Simulation summary

According to DFT-r2SCAN, orthorhombic arsenic pentoxide has a phonon contribution to the Helmholtz free energy (T = 50 K) of 84 meV per atom, a phonon contribution to the Helmholtz free energy (T = 100 K) of 83 meV per atom, a phonon contribution to the Helmholtz free energy (T = 200 K) of 76 meV per atom, a phonon contribution to the Helmholtz free energy (T = 298 K) of 64 meV per atom, a phonon contribution to the Helmholtz free energy (T = 600 K) of -8 meV per atom and a phonon contribution to the Helmholtz free energy (T = 1000 K) of -155 meV per atom.